The (110) surface of Mg4In2N in I41/amd (4.6 Å film) was studied in DFT (LDA), where its work function φ equals 3.88 eV.
Within r²SCAN+SOC, a Sn2IrRhBa(100) slab in P4/nmm (6.9-Å-thick slab) is found to have a work function φ of 3.57 eV.
The (100) surface of RhCoP in P4/nmm (8.7 Å film) was studied in DFT-r2SCAN, where its work function φ equals 4.94 eV.
Within DFT-PBEsol, an InCo2Nb2(100) slab in P4/mbm (3.5-Å-thick slab) is found to have a work function φ of 4.08 eV.